Relaxed structures from a DFT study of Ru on Sn's site in Zn2SnO4 (P4122)

They can include metastable forms and reference structures, such as a clean host or a free molecule. Learned potentials proposed many of the starting structures, and made any amorphous part.

A periodic cell (O64RuSn15Zn32, charge -4), relaxed in HSE06:
112
Lattice="6.133 6.133 -8.6148 6.133 -6.133 -8.6148 -6.133 6.133 -8.6148" pbc="T T T"
Zn 4.754 6.129 -23.696
O 4.552 3.197 -21.625
O 4.561 6.057 -21.591
Sn 3.063 4.684 -21.529
Zn 6.135 4.747 -21.536
O 7.715 3.194 -21.438
Zn 4.575 7.681 -20.459
O 2.94 4.561 -19.471
O 2.891 1.554 -19.356
O 6.207 1.566 -19.358
Sn 7.569 3.063 -19.375
O 6.207 4.565 -19.441
O 9.064 1.58 -19.29
O 2.931 7.7 -19.291
Zn 4.576 4.546 -18.285
O 7.701 0.078 -17.287
Zn 6.022 1.373 -17.264
O 7.729 2.938 -17.323
O 1.499 2.973 -17.315
O 1.569 6.203 -17.276
O 1.578 9.049 -17.318
O 10.698 0.077 -17.165
Zn 0.111 1.372 -17.187
Sn 9.2 1.442 -17.225
Ru 3.066 1.492 -17.225
O 4.564 6.203 -17.175
Zn 0.003 7.514 -17.229
Sn 3.067 7.569 -17.225
O 4.591 0.021 -17.147
O 4.633 2.973 -17.137
Zn 1.556 4.546 -16.167
Zn 7.664 4.562 -16.14
O 9.335 1.58 -15.161
O 3.202 7.7 -15.16
Zn 4.673 0.011 -15.143
O -0.074 1.566 -15.093
O 3.241 1.554 -15.095
O 6.07 1.562 -15.123
Sn 4.663 3.031 -15.109
Sn -1.436 3.062 -15.079
Zn -1.388 6.128 -15.068
Zn 4.745 6.11 -15.076
O -0.07 7.697 -15.123
Sn -1.437 9.197 -15.072
O 6.058 -1.582 -15.004
O 9.33 -1.587 -14.984
O 6.051 4.549 -15.004
O -0.075 4.565 -15.011
O 3.192 4.561 -14.981
O -0.068 10.687 -15.013
Zn 1.605 1.546 -14.039
Zn 7.668 1.546 -14.013
Zn 1.558 7.682 -13.992
O 4.544 -2.949 -13.005
O 4.566 -0.089 -12.963
O -1.582 3.193 -13.014
O 4.553 3.206 -13.01
O -1.572 6.057 -12.973
O 4.555 6.063 -12.969
Sn 3.069 -1.447 -12.916
Zn 6.137 -1.391 -12.92
O 1.572 -0.076 -12.864
O 7.71 -0.07 -12.868
Zn -0.002 4.747 -12.916
Sn 3.071 4.683 -12.924
Zn 6.129 4.742 -12.917
O 1.573 6.057 -12.861
O 7.713 -2.926 -12.827
O 1.581 3.198 -12.827
O 7.722 3.184 -12.832
Zn 4.58 1.552 -11.866
Zn -1.606 7.679 -11.798
O 2.935 -1.586 -10.853
O -3.183 4.507 -10.87
O 2.936 4.546 -10.854
O 6.215 -1.584 -10.832
Zn 1.387 -0.005 -10.768
Zn 7.521 -0.023 -10.761
Sn 1.437 3.064 -10.765
Sn 7.571 3.059 -10.767
O 0.068 4.554 -10.824
O 6.208 4.551 -10.832
Zn 1.377 6.129 -10.755
O 6.196 -4.571 -10.714
Sn 7.602 -3.102 -10.727
O 0.07 1.564 -10.713
O 2.932 1.579 -10.675
O 6.201 1.558 -10.719
Zn 4.603 -1.571 -9.697
Zn -1.57 4.621 -9.66
Zn 4.599 4.598 -9.69
O 1.569 0.065 -8.661
O 1.58 2.933 -8.698
O -4.591 6.153 -8.691
O 4.564 0.065 -8.561
Zn -0.004 1.382 -8.608
Sn 3.066 1.438 -8.611
O 4.537 -3.195 -8.514
O -1.578 2.916 -8.52
O 4.552 2.932 -8.524
Zn -4.563 4.621 -7.562
Zn 1.533 4.598 -7.532
O -0.068 1.558 -6.503
O 3.201 1.578 -6.546
Sn -1.439 3.058 -6.455
O 3.198 -1.587 -6.369
O -2.95 4.507 -6.351
Zn 1.553 1.552 -5.355
Sn 3.063 -1.447 -4.306
O 1.567 -0.089 -4.259
Zn -1.535 1.546 -3.209
Zn 1.459 0.011 -2.08

A periodic cell (O64RuSn15Zn32, charge -2, net moment 2 μB), relaxed in HSE06 with forces of up to 0.16 eV/Å left:
112
Lattice="6.133 6.133 -8.6148 6.133 -6.133 -8.6148 -6.133 6.133 -8.6148" pbc="T T T"
Zn 4.754 6.135 -23.699
O 4.551 3.202 -21.634
O 4.561 6.06 -21.596
Zn 6.135 4.748 -21.541
O 7.716 3.199 -21.443
Zn 4.576 7.686 -20.466
O 2.937 4.557 -19.482
Sn 7.564 3.069 -19.384
O 6.202 4.566 -19.436
O 2.906 1.552 -19.31
O 6.2 1.572 -19.34
O 9.059 1.586 -19.291
O 2.93 7.713 -19.297
Zn 4.569 4.559 -18.296
O 1.612 0.092 -17.297
O 7.697 0.08 -17.286
O 1.596 2.936 -17.322
O 7.72 2.933 -17.327
O 1.571 6.207 -17.28
O 1.584 9.071 -17.323
O 4.519 0.091 -17.17
O 10.702 0.078 -17.179
Zn 0.059 1.38 -17.219
Zn 6.072 1.38 -17.245
Sn 9.201 1.441 -17.23
Ru 3.067 1.494 -17.232
O 4.559 6.21 -17.184
Sn 3.063 7.579 -17.235
O 4.535 2.937 -17.146
Zn 1.563 4.557 -16.168
Zn 7.672 4.572 -16.151
O 3.225 1.552 -15.154
O 9.339 1.585 -15.17
O 3.203 7.714 -15.171
Zn 4.687 0.014 -15.118
O -0.068 1.572 -15.125
O 6.068 1.568 -15.139
Sn 4.665 3.038 -15.099
Sn -1.434 3.067 -15.083
Zn -1.384 6.133 -15.077
Zn 4.743 6.122 -15.082
O -0.07 7.704 -15.131
Sn -1.433 9.202 -15.078
O 6.05 -1.564 -15.027
O 9.334 -1.585 -14.988
O 6.045 4.549 -15.027
O -0.071 4.565 -15.029
O 3.196 4.555 -14.981
O -0.066 10.697 -15.032
Zn 1.591 1.55 -14.035
Zn 7.675 1.552 -14.013
Zn 1.557 7.687 -14
O 4.546 -2.937 -13.012
O 4.563 -0.081 -12.965
O -1.584 3.199 -13.023
O 4.548 3.206 -13.018
O -1.572 6.063 -12.977
O 4.556 6.063 -12.974
Sn 3.066 -1.441 -12.921
Zn 6.135 -1.384 -12.926
Sn 9.198 -1.444 -12.922
O 1.571 -0.071 -12.873
O 7.709 -0.07 -12.876
Zn -0.003 4.749 -12.923
Sn 3.064 4.691 -12.925
Zn 6.13 4.749 -12.924
O 1.57 6.062 -12.869
O 7.715 -2.929 -12.836
O 1.581 3.202 -12.831
O 7.719 3.197 -12.835
Zn 4.578 1.555 -11.858
Zn -1.593 7.684 -11.814
O 2.931 -1.587 -10.859
O -3.192 4.527 -10.875
O 2.93 4.548 -10.86
Sn 7.602 -3.09 -10.755
O 6.219 -1.584 -10.823
Zn 1.384 0.001 -10.773
Zn 7.522 -0.011 -10.768
Sn 1.433 3.068 -10.769
Sn 7.573 3.065 -10.77
O 0.065 4.563 -10.817
O 6.215 4.567 -10.823
Zn 1.378 6.134 -10.767
O 6.199 -4.563 -10.712
O 0.069 1.571 -10.72
O 2.928 1.586 -10.68
O 6.205 1.568 -10.723
Zn 4.593 -1.559 -9.7
Zn -1.573 4.627 -9.674
Zn 4.59 4.589 -9.697
O 1.569 0.072 -8.666
O 1.583 2.934 -8.706
O 4.562 0.073 -8.569
Zn -0.004 1.387 -8.617
Sn 3.064 1.44 -8.62
Zn 6.137 1.387 -8.619
O 4.547 -3.198 -8.525
O -1.586 2.936 -8.524
O 4.548 2.932 -8.527
Zn -4.561 4.63 -7.561
Zn 1.542 4.591 -7.538
O 3.205 1.587 -6.559
O -0.074 1.569 -6.513
Sn -1.44 3.069 -6.461
O 3.2 -1.587 -6.376
O -2.942 4.529 -6.361
Zn 1.554 1.554 -5.379
Sn 3.067 -1.44 -4.315
O 1.569 -0.081 -4.271
Zn -1.543 1.551 -3.221
Zn 1.444 0.013 -2.119

A periodic cell (O64RuSn15Zn32, charge +2, net moment 2 μB), relaxed in DD-RSH-CAM:
112
Lattice="6.133 6.133 -8.6148 6.133 -6.133 -8.6148 -6.133 6.133 -8.6148" pbc="T T T"
Zn 4.731 6.124 -23.701
O 4.533 3.189 -21.63
O 4.551 6.039 -21.59
Zn 6.13 4.738 -21.526
O 7.735 3.2 -21.434
Zn 4.582 7.674 -20.461
O 2.936 4.53 -19.487
Sn 7.592 3.065 -19.385
O 6.229 4.55 -19.433
O 6.225 1.577 -19.309
O 9.071 1.59 -19.277
O 2.924 7.756 -19.28
O 2.948 1.557 -19.152
Zn 4.588 4.651 -18.361
O 7.706 0.081 -17.277
O 4.427 0.192 -17.254
O 1.659 2.858 -17.319
O 7.714 2.921 -17.333
O 1.586 6.218 -17.285
O 1.595 9.067 -17.327
O 10.705 0.108 -17.192
Zn 6.18 1.408 -17.23
Sn 9.19 1.443 -17.229
Ru 3.128 1.514 -17.236
O 4.442 2.893 -17.165
O 4.555 6.227 -17.185
Sn 3.07 7.582 -17.235
O 1.72 0.133 -17.081
Zn 1.552 4.608 -16.13
Zn 1.56 10.5 -15.985
O 3.18 1.595 -15.296
O -0.077 1.571 -15.182
O 6.006 1.571 -15.168
O 9.333 1.588 -15.183
O 3.202 7.741 -15.186
Sn -1.457 3.062 -15.076
Sn 4.675 3.075 -15.071
O 6.032 4.539 -15.067
Zn -1.394 6.13 -15.087
Zn 4.742 6.142 -15.082
O -0.085 7.714 -15.122
Sn -1.461 9.186 -15.07
O 3.228 -1.58 -14.957
O 9.337 -1.597 -14.972
Zn 4.739 -0.001 -15.021
O -0.091 4.541 -15.034
O 3.205 4.524 -14.976
O -0.097 10.676 -15.012
Zn 1.504 1.546 -13.984
Zn 7.68 1.54 -14
Zn 1.55 7.667 -13.992
O 4.558 -2.928 -13.022
O 4.555 -0.083 -12.965
O -1.599 3.197 -13.028
O 4.535 3.185 -13.04
Zn 6.128 4.707 -12.958
O -1.585 6.036 -12.968
O 4.565 6.03 -12.977
Sn 3.075 -1.453 -12.901
Sn 9.2 -1.453 -12.931
Zn 6.132 -1.406 -12.915
O 1.586 -0.092 -12.887
O 7.704 -0.099 -12.872
Zn 0.003 4.733 -12.929
Sn 3.065 4.68 -12.917
O 1.58 6.036 -12.873
O 7.74 -2.955 -12.795
O 1.593 3.196 -12.827
O 7.713 3.211 -12.82
Zn -1.49 7.668 -11.868
Zn 4.571 7.676 -11.86
Zn 4.577 1.548 -11.823
O 2.929 -1.592 -10.865
O 2.927 4.537 -10.875
O -3.253 4.612 -10.868
Sn 7.596 -3.041 -10.76
O 6.23 -1.584 -10.792
Zn 1.4 0.007 -10.768
Zn 7.518 0.02 -10.774
Sn 1.446 3.064 -10.771
Sn 7.57 3.084 -10.764
O 0.08 4.556 -10.817
O 6.236 4.596 -10.8
Zn 1.406 6.123 -10.772
O 6.267 -4.564 -10.697
O 0.085 1.579 -10.725
O 2.926 1.594 -10.668
O 6.222 1.596 -10.714
Zn -1.57 4.536 -9.752
Zn 4.572 -1.525 -9.687
Zn 4.576 4.583 -9.683
Zn 6.045 -4.624 -8.658
O 1.583 0.094 -8.67
O 1.589 2.929 -8.724
O 4.554 0.096 -8.566
Zn 0.009 1.398 -8.624
Zn 6.128 1.388 -8.612
Sn 3.069 1.457 -8.621
O 4.534 -3.195 -8.519
O 4.542 2.936 -8.507
O -1.61 2.956 -8.517
Zn 1.561 -1.537 -7.557
Zn 1.553 4.568 -7.544
O 3.205 1.587 -6.572
O -0.091 1.582 -6.526
Sn -1.438 3.065 -6.463
O 3.206 -1.6 -6.368
O -0.1 4.573 -6.429
Zn 1.555 1.565 -5.43
Sn 3.068 -1.461 -4.331
O 1.577 -0.093 -4.328
Zn 1.354 0.032 -2.356

A periodic cell (O64RuSn15Zn32, charge +1, net moment 3 μB), relaxed in DD-RSH-CAM:
112
Lattice="6.133 6.133 -8.6148 6.133 -6.133 -8.6148 -6.133 6.133 -8.6148" pbc="T T T"
Zn 4.725 6.129 -23.692
O 4.543 3.197 -21.639
O 4.552 6.038 -21.588
Zn 6.134 4.737 -21.537
O 7.733 3.203 -21.435
Zn 4.581 7.678 -20.464
O 2.932 4.532 -19.488
Sn 7.592 3.068 -19.386
O 6.225 4.548 -19.43
O 6.231 1.578 -19.323
O 9.073 1.594 -19.28
O 2.925 7.736 -19.281
O 2.968 1.586 -19.177
Zn 4.581 4.597 -18.323
O 7.7 0.094 -17.279
O 1.664 2.885 -17.318
O 7.722 2.928 -17.336
O 1.582 6.224 -17.28
O 1.6 9.08 -17.335
O 10.698 0.094 -17.186
O 1.696 0.17 -17.229
O 4.436 0.17 -17.236
Zn 6.142 1.417 -17.241
Sn 9.199 1.446 -17.232
Ru 3.066 1.455 -17.233
O 4.55 6.224 -17.185
Sn 3.066 7.588 -17.232
O 4.468 2.884 -17.147
Zn 1.551 4.597 -16.141
Zn 1.569 10.691 -16.12
O 3.164 1.587 -15.288
O 6.006 1.567 -15.155
O 9.325 1.593 -15.184
O 3.207 7.736 -15.184
O -0.099 1.578 -15.142
Sn -1.46 3.068 -15.079
Sn 4.67 3.073 -15.093
O 6.033 4.544 -15.052
Zn -1.397 6.135 -15.08
Zn 4.74 6.139 -15.08
O -0.087 7.713 -15.126
Sn -1.446 9.199 -15.078
O 3.222 -1.573 -14.973
O 9.338 -1.596 -14.972
Zn 4.729 -0.005 -15.049
O -0.093 4.548 -15.035
O 3.199 4.532 -14.977
O -0.083 10.691 -15.037
Zn 1.512 1.544 -14
Zn 7.669 1.541 -14.006
Zn 1.551 7.678 -14.001
O 4.523 3.183 -13.051
O 4.552 -2.928 -13.026
O 4.552 -0.086 -12.972
O -1.601 3.203 -13.03
O -1.585 6.042 -12.965
O 4.559 6.033 -12.973
Sn 3.07 -1.451 -12.917
Sn 9.201 -1.454 -12.926
Zn 6.131 -1.402 -12.917
O 1.584 -0.091 -12.885
O 7.705 -0.1 -12.877
Zn -0.002 4.737 -12.927
Sn 3.064 4.679 -12.924
Zn 6.133 4.73 -12.933
O 1.58 6.038 -12.877
O 7.741 -2.95 -12.799
O 1.589 3.197 -12.826
O 7.712 3.205 -12.824
Zn -1.513 7.677 -11.85
Zn 4.576 1.548 -11.836
O 2.933 -1.592 -10.874
O 2.927 4.537 -10.878
O -3.223 4.56 -10.877
Sn 7.595 -3.06 -10.757
O 6.232 -1.589 -10.798
Zn 1.396 0.002 -10.77
Zn 7.525 0.006 -10.77
Sn 1.445 3.066 -10.772
Sn 7.574 3.067 -10.771
O 0.082 4.558 -10.813
O 6.229 4.567 -10.806
Zn 1.406 6.129 -10.773
O 6.259 -4.566 -10.695
O 0.086 1.579 -10.724
O 2.925 1.595 -10.667
O 6.22 1.581 -10.719
Zn 4.58 -1.542 -9.685
Zn -1.57 4.558 -9.731
Zn 4.578 4.58 -9.689
O 1.58 0.093 -8.668
O 1.591 2.931 -8.724
Zn 6.123 -4.716 -8.61
O 4.552 0.093 -8.567
Zn 0.002 1.394 -8.621
Zn 6.13 1.394 -8.614
Sn 3.066 1.453 -8.618
O 4.543 -3.205 -8.514
O -1.601 2.947 -8.515
O 4.541 2.931 -8.512
Zn 1.552 -1.541 -7.551
Zn 1.554 4.58 -7.546
O 3.207 1.594 -6.569
O -0.088 1.581 -6.516
Sn -1.442 3.067 -6.464
O 3.199 -1.592 -6.362
O -0.097 4.567 -6.429
Zn 1.556 1.548 -5.399
Sn 3.061 -1.452 -4.318
O 1.58 -0.086 -4.263
Zn -1.537 1.541 -3.23
Zn 1.403 -0.005 -2.186

A periodic cell (O64RuSn15Zn32, net moment 2 μB), relaxed in DD-RSH-CAM:
112
Lattice="6.133 6.133 -8.6148 6.133 -6.133 -8.6148 -6.133 6.133 -8.6148" pbc="T T T"
Zn 4.732 6.132 -23.695
O 4.542 3.201 -21.644
O 4.552 6.04 -21.591
Zn 6.134 4.738 -21.54
O 7.728 3.201 -21.431
Zn 4.582 7.68 -20.465
O 2.932 4.541 -19.493
Sn 7.585 3.067 -19.382
O 6.224 4.552 -19.432
O 6.225 1.578 -19.33
O 9.067 1.594 -19.281
O 2.928 7.728 -19.282
O 2.947 1.587 -19.238
Zn 4.577 4.581 -18.311
O 1.659 0.125 -17.274
O 7.702 0.095 -17.28
O 1.647 2.915 -17.322
O 7.725 2.932 -17.336
O 1.581 6.226 -17.278
O 1.597 9.073 -17.338
O 4.469 0.13 -17.197
O 10.694 0.094 -17.184
Zn 0.031 1.391 -17.221
Zn 6.103 1.396 -17.244
Sn 9.199 1.45 -17.233
Ru 3.068 1.481 -17.232
O 4.551 6.226 -17.186
Sn 3.066 7.589 -17.232
O 4.492 2.919 -17.14
Zn 1.557 4.581 -16.153
Zn 7.676 4.585 -16.159
O 3.183 1.592 -15.229
O 9.331 1.593 -15.185
O 3.204 7.729 -15.182
Zn 4.697 0.005 -15.093
O -0.094 1.578 -15.135
O 6.025 1.571 -15.147
Sn -1.453 3.067 -15.083
Sn 4.665 3.059 -15.092
Zn -1.396 6.134 -15.078
Zn 4.734 6.13 -15.08
O -0.089 7.712 -15.127
Sn -1.446 9.201 -15.079
O 3.206 -1.594 -14.968
O 9.335 -1.596 -14.975
O 3.2 4.543 -14.971
O 6.031 4.544 -15.04
O -0.091 4.552 -15.034
O -0.086 10.69 -15.038
Zn 1.551 1.546 -14.022
Zn 7.666 1.543 -14.012
Zn 1.549 7.68 -13.999
O 4.545 -2.932 -13.025
O 4.55 -0.09 -12.974
O -1.596 3.2 -13.034
O 4.531 3.192 -13.039
O -1.583 6.042 -12.969
O 4.555 6.039 -12.969
Sn 3.068 -1.452 -12.92
Sn 9.198 -1.454 -12.926
Zn 6.131 -1.396 -12.924
O 1.582 -0.091 -12.881
O 7.709 -0.095 -12.881
Zn -0.003 4.738 -12.925
Sn 3.066 4.68 -12.924
Zn 6.134 4.737 -12.925
O 1.579 6.04 -12.874
O 7.734 -2.941 -12.811
O 1.59 3.201 -12.821
O 7.72 3.2 -12.826
Zn 4.58 1.547 -11.847
Zn -1.554 7.679 -11.828
O 2.932 -1.593 -10.873
O -3.206 4.536 -10.883
O 2.929 4.538 -10.875
Sn 7.601 -3.076 -10.758
O 6.235 -1.591 -10.808
Zn 1.395 0.002 -10.772
Zn 7.531 -0.004 -10.77
Sn 1.445 3.068 -10.771
Sn 7.579 3.065 -10.774
O 0.084 4.557 -10.812
O 6.232 4.561 -10.813
Zn 1.399 6.132 -10.77
O 6.238 -4.561 -10.703
O 0.088 1.579 -10.723
O 2.927 1.595 -10.666
O 6.223 1.577 -10.723
Zn 4.589 -1.549 -9.691
Zn -1.57 4.601 -9.697
Zn 4.588 4.586 -9.693
O 1.579 0.093 -8.666
O 1.592 2.932 -8.722
O 4.553 0.093 -8.57
Zn -0.002 1.396 -8.618
Zn 6.134 1.395 -8.617
Sn 3.066 1.452 -8.618
O 4.541 -3.202 -8.514
O -1.598 2.941 -8.512
O 4.54 2.931 -8.513
Zn -4.566 4.603 -7.54
Zn 1.544 4.587 -7.542
O 3.205 1.594 -6.569
O -0.091 1.578 -6.512
Sn -1.448 3.066 -6.462
O 3.2 -1.593 -6.362
O -0.101 4.563 -6.424
Zn 1.552 1.546 -5.387
Sn 3.064 -1.453 -4.316
O 1.582 -0.091 -4.261
Zn -1.534 1.544 -3.223
Zn 1.434 0.003 -2.14

A periodic cell (O64RuSn15Zn32, charge -1, net moment 1 μB), relaxed in DD-RSH-CAM:
112
Lattice="6.133 6.133 -8.6148 6.133 -6.133 -8.6148 -6.133 6.133 -8.6148" pbc="T T T"
Zn 4.742 6.134 -23.701
O 4.542 3.199 -21.648
O 4.555 6.04 -21.594
Zn 6.134 4.735 -21.543
O 7.725 3.197 -21.433
Zn 4.585 7.679 -20.467
O 2.939 4.547 -19.497
Sn 7.58 3.063 -19.382
O 6.226 4.555 -19.436
O 2.904 1.565 -19.311
O 6.222 1.578 -19.346
O 9.062 1.592 -19.284
O 2.932 7.721 -19.284
Zn 4.577 4.559 -18.297
O 1.602 0.098 -17.297
O 7.71 0.094 -17.286
O 1.592 2.941 -17.338
O 7.731 2.937 -17.339
O 1.581 6.227 -17.282
O 1.596 9.065 -17.342
O 4.533 0.098 -17.172
O 10.69 0.095 -17.183
Zn 0.056 1.391 -17.227
Zn 6.079 1.391 -17.243
Ru 3.067 1.493 -17.234
Sn 9.199 1.453 -17.236
O 4.554 6.226 -17.188
Sn 3.068 7.586 -17.233
O 4.542 2.941 -17.131
Zn 1.557 4.56 -16.173
Zn 7.667 4.578 -16.151
O 3.23 1.565 -15.158
O 9.339 1.592 -15.187
O 3.202 7.721 -15.183
Zn 4.679 0.015 -15.123
O -0.088 1.578 -15.124
O 6.053 1.577 -15.133
Sn 4.66 3.041 -15.098
Sn -1.445 3.064 -15.086
Zn -1.396 6.131 -15.079
Zn 4.73 6.12 -15.083
O -0.09 7.711 -15.131
Sn -1.448 9.201 -15.081
O 9.333 -1.596 -14.979
O 3.195 4.546 -14.972
O 6.029 4.545 -15.031
O -0.091 4.556 -15.034
O -0.089 10.686 -15.037
Zn 1.587 1.54 -14.039
Zn 7.672 1.543 -14.015
Zn 1.549 7.679 -14.001
O 4.537 -2.941 -13.029
O 4.556 -0.101 -12.963
O -1.591 3.197 -13.036
O 4.541 3.202 -13.029
O -1.579 6.037 -12.978
O 4.549 6.041 -12.973
Sn 3.069 -1.455 -12.925
Sn 9.199 -1.457 -12.926
Zn 6.136 -1.396 -12.929
O 1.58 -0.096 -12.876
O 7.718 -0.091 -12.883
Zn 0 4.735 -12.926
Sn 3.068 4.676 -12.928
Zn 6.132 4.735 -12.926
O 1.579 6.04 -12.874
O 7.726 -2.931 -12.826
O 1.592 3.198 -12.822
O 7.73 3.191 -12.827
Zn 4.587 1.546 -11.86
Zn -1.586 7.673 -11.815
O 2.931 -1.596 -10.875
O -3.19 4.52 -10.888
O 2.934 4.537 -10.876
Sn 7.607 -3.091 -10.757
O 6.238 -1.588 -10.825
Zn 1.398 -0.002 -10.775
Zn 7.538 -0.013 -10.771
Sn 1.448 3.069 -10.774
Sn 7.586 3.067 -10.778
O 0.089 4.554 -10.818
O 6.234 4.556 -10.824
Zn 1.392 6.134 -10.768
O 6.214 -4.556 -10.723
O 0.092 1.578 -10.724
O 2.929 1.594 -10.666
O 6.227 1.575 -10.727
Zn 4.6 -1.556 -9.703
Zn -1.564 4.631 -9.676
Zn 4.599 4.596 -9.699
O 1.579 0.092 -8.665
O 1.595 2.932 -8.724
O 4.556 0.091 -8.575
Zn -0.003 1.395 -8.617
Zn 6.137 1.395 -8.622
Sn 3.068 1.451 -8.618
O 4.535 -3.196 -8.515
O -1.594 2.933 -8.513
O 4.541 2.933 -8.517
Zn -4.568 4.63 -7.564
Zn 1.535 4.595 -7.54
O 3.205 1.593 -6.572
O -0.092 1.575 -6.512
Sn -1.452 3.066 -6.463
O 3.202 -1.597 -6.364
O -2.941 4.52 -6.352
O -0.1 4.556 -6.417
Zn 1.548 1.545 -5.379
Sn 3.065 -1.456 -4.315
O 1.578 -0.102 -4.275
Zn -1.538 1.544 -3.226
Zn 1.454 0.015 -2.118

A periodic cell (O64RuSn15Zn32, charge -2), relaxed in DD-RSH-CAM with forces of up to 0.15 eV/Å left:
112
Lattice="6.133 6.133 -8.6148 6.133 -6.133 -8.6148 -6.133 6.133 -8.6148" pbc="T T T"
Zn 4.743 6.137 -23.703
O 4.539 3.203 -21.645
O 4.552 6.042 -21.591
Zn 6.133 4.738 -21.542
O 7.725 3.199 -21.433
O 2.942 4.556 -19.495
O 2.883 1.574 -19.37
O 6.231 1.582 -19.369
Sn 7.583 3.067 -19.382
O 6.231 4.562 -19.444
O 9.062 1.595 -19.283
O 2.935 7.719 -19.283
Zn 4.584 4.553 -18.286
O 7.714 0.102 -17.291
Zn 6.027 1.395 -17.263
O 7.743 2.949 -17.345
O 1.49 2.988 -17.342
O 1.576 6.231 -17.279
O 1.59 9.05 -17.342
O 4.606 0.033 -17.156
O 10.684 0.102 -17.174
Zn 0.105 1.395 -17.201
Ru 3.067 1.502 -17.233
Sn 9.199 1.46 -17.232
O 4.555 6.231 -17.186
Sn 3.066 7.582 -17.233
O 4.642 2.988 -17.123
Zn 1.547 4.553 -16.179
Zn 7.656 4.573 -16.147
Zn 4.66 0.022 -15.153
O 9.335 1.595 -15.182
O 3.197 7.719 -15.183
O -0.098 1.582 -15.096
O 3.249 1.573 -15.095
O 6.06 1.577 -15.115
Sn 4.661 3.038 -15.11
Sn -1.452 3.066 -15.083
Zn -1.401 6.133 -15.072
Zn 4.731 6.117 -15.08
O -0.097 7.715 -15.126
Sn -1.456 9.208 -15.072
O 9.326 -1.592 -14.979
O -0.1 4.562 -15.021
O 3.189 4.557 -14.97
O 6.035 4.556 -15.013
O -0.095 10.683 -15.023
Zn 1.6 1.541 -14.05
Zn 7.666 1.546 -14.014
Zn 1.548 7.681 -13.997
O 4.528 -2.944 -13.029
O 4.556 -0.106 -12.955
O -1.593 3.199 -13.032
O 4.542 3.216 -13.021
O -1.582 6.037 -12.976
O 4.543 6.048 -12.972
Sn 3.072 -1.455 -12.922
Sn 9.195 -1.455 -12.924
Zn 6.137 -1.396 -12.928
O 1.581 -0.096 -12.874
O 7.722 -0.085 -12.878
Zn 0 4.737 -12.923
Sn 3.07 4.677 -12.927
Zn 6.128 4.737 -12.922
O 1.58 6.042 -12.874
O 7.723 -2.917 -12.828
O 1.592 3.203 -12.82
O 7.736 3.189 -12.821
Zn -1.549 1.548 -11.853
Zn 4.59 1.552 -11.878
Zn -1.601 7.674 -11.8
O 2.934 -1.592 -10.873
O -3.186 4.507 -10.89
O 2.939 4.541 -10.871
O 6.231 -1.577 -10.837
Zn 1.4 0 -10.778
Zn 7.534 -0.016 -10.769
Sn 1.456 3.074 -10.778
Sn 7.585 3.064 -10.777
O 0.093 4.55 -10.827
O 6.227 4.543 -10.835
Zn 1.389 6.137 -10.762
O 6.205 -4.556 -10.735
Sn 7.603 -3.096 -10.739
O 0.096 1.582 -10.724
O 2.932 1.596 -10.665
O 6.224 1.574 -10.729
Zn 4.609 -1.559 -9.703
Zn -1.561 4.632 -9.666
Zn 4.611 4.613 -9.694
O 1.578 0.096 -8.663
O 1.593 2.936 -8.725
O -4.607 6.166 -8.695
O 4.554 0.097 -8.572
Zn -0.006 1.4 -8.614
Zn 6.138 1.4 -8.621
Sn 3.066 1.456 -8.618
O 4.521 -3.184 -8.505
O -1.591 2.916 -8.508
O 4.539 2.936 -8.51
Zn -4.573 4.633 -7.569
Zn 1.521 4.613 -7.541
O 3.2 1.596 -6.571
O -0.092 1.574 -6.507
Sn -1.453 3.065 -6.458
O 3.199 -1.592 -6.363
O -0.095 4.543 -6.4
O -2.949 4.507 -6.346
Zn 1.542 1.552 -5.358
Sn 3.06 -1.455 -4.314
O 1.576 -0.106 -4.28
Zn -1.535 1.546 -3.222
Zn 1.471 0.022 -2.083
